Computed values

orthorhombic BFe2Ni (1 0 0) surface in #62, 7.9 Å thick layer by PBEsol+DMFT -> highest long-lived on-site d-electron moment in the paramagnetic (PM) phase 2.380 μ_B, largest instantaneous d-electron local moment 2.641 μ_B
rhombohedral ClFr2H (11-20) surface in #166, 14.2 Å thick layer by HSEsol -> computed smallest direct gap 3.279 eV
LiNbO3-type MgO3Ti, point defect Au_{Ti}, site fraction 1/8 by r2SCAN -> total spin magnetic moment of the cell 1 μ_B, largest local spin magnetic moment μ_spin 0.404 μ_B
Mo3S10Ta2, 2D sheet by TASK -> computed largest spacing between adjacent energy levels near the Fermi level 1.160 eV, computed energy gap between occupied and unoccupied states 0.000 eV